{"compound": "trigonal MgSc2GeO6", "space_group": "P-3m1, #164", "system": "+0.8% isotropic strain within the (0001) plane", "method": "M05-2X", "calculated VBM–CBM gap [eV]": 3.73}
{"compound": "tetragonal TiGeSi", "space_group": "P4/mmm, #123", "system": "with the lattice vectors of WGeSi", "method": "HSE06 hybrid DFT", "calculated VBM–CBM gap [eV]": 0.00}
{"compound": "monoclinic K2Tl3InBr6", "space_group": "C2, #5", "method": "r2SCAN+SOC", "calculated VBM–CBM gap [eV]": 2.60}
{"compound": "CdI2-type SiS2", "space_group": "P-3m1", "system": "+1% uniaxial strain along [11-20]", "method": "HSE06+D3", "calculated VBM–CBM gap [eV]": 2.16}